{"formula": "magnesium bismuth telluride MgBi2Te4", "sg": "R-3m", "xc": "r2SCAN+rVV10", "enthalpy of formation [eV per atom]": -0.47}
{"formula": "Sr2Al2O5", "sg": "Ima2", "xc": "DFT (LDA)", "remark": "doubtful: it includes the strain energy of another functional's geometry", "enthalpy of formation [eV per atom]": -3.42}
{"formula": "TaMnFe2Co4As4", "sg": "Pm", "xc": "SevenNet-l3i5 (machine-learned potential)", "enthalpy of formation [eV per atom]": -0.27}
{"formula": "Ti3Ru2 intermetallic", "sg": "P4/mmm", "xc": "DFT-PBEsol", "enthalpy of formation [eV per atom]": -0.61}
{"formula": "Ru2PtNiAl4 intermetallic", "sg": "R-3m", "xc": "rev-vdW-DF2", "remark": "doubtful: it includes the strain energy of another functional's geometry", "enthalpy of formation [eV per atom]": -0.77}
{"formula": "Ag3O8P2Sc", "sg": "C2/m", "xc": "DFT-PBEsol", "enthalpy of formation [eV per atom]": -1.90}
{"formula": "vanadium chromium selenide V3CrSe8", "sg": "R-3m", "xc": "DFT-HSE06", "remark": "doubtful: it includes the strain energy of another functional's geometry", "enthalpy of formation [eV per atom]": -0.80}
{"formula": "Zr5Zn intermetallic", "sg": "P4/mmm", "xc": "DFT-r2SCAN", "enthalpy of formation [eV per atom]": -0.07}
{"formula": "Ti6W3CoNi2 intermetallic", "sg": "Cmmm", "xc": "DFT-r2SCAN", "remark": "doubtful: a missing or small moment may come from starting with too little spin, or none", "enthalpy of formation [eV per atom]": -0.17}
{"formula": "ordered Cd0.2Zn0.8S0.8Se0.2", "sg": "I-4m2", "xc": "r2SCAN+D4", "enthalpy of formation [eV per atom]": -0.95}
{"formula": "NbV3Cr2Co2 intermetallic", "sg": "I4mm", "xc": "PET-OMat-S (machine-learned potential)", "enthalpy of formation [eV per atom]": -0.06}
{"formula": "Ga5NAs4", "sg": "Imm2", "xc": "DFT-PBEsol", "enthalpy of formation [eV per atom]": -0.24}
{"formula": "Mg3Pd5AuZn3 intermetallic", "sg": "Imm2", "xc": "AM05", "remark": "doubtful: it includes the strain energy of another functional's geometry", "enthalpy of formation [eV per atom]": -0.60}
{"formula": "As4B4GaSb", "sg": "I-4", "xc": "DFT-PBEsol", "enthalpy of formation [eV per atom]": 0.07}
{"formula": "Sc2Ag3 intermetallic", "sg": "I4/mmm", "xc": "DFT (LDA)", "remark": "doubtful: it includes the strain energy of another functional's geometry", "enthalpy of formation [eV per atom]": -0.33}
{"formula": "RbAlSe2", "sg": "C2/c", "xc": "DFT-PBEsol", "enthalpy of formation [eV per atom]": -1.12}